ωB97X-D3(BJ) predicts that the transition state of the gas-phase protolysis Ti(CH3)(NH2)Cp2 + NH3 → Ti(NH2)2Cp2 + CH4 (singlet path) has a Ti-C distance (breaking bond) of 3.03 Å, a Ti-C Mayer bond order (breaking bond) of 0.45, a H-N distance (breaking bond) of 1.09 Å, a H-N Mayer bond order (breaking bond) of 0.70, a Ti-N distance (forming bond) of 2.21 Å and a Ti-N Mayer bond order (forming bond) of 0.59.